Calculated properties

According to r²SCAN on r²SCAN+rVV10 geometries, a W atom (in F4W; bonded to 4 F, and to Ta of the surface) of reacted WF6 (split into F4W (on Ta) and 2 × F (on Ta)) on uncovered (110) face of tantalum (at a coverage of 0.81/nm²) (remark: other products may be lower) has a Bader atomic charge q(W) in the electronic ground state of 1.28 e, a final-state Bader charge of W, including the core-hole charge of 0.94 e and an increase in the adsorbate's Bader electron population with the core hole (an overestimate of the charge transfer) of 1.23.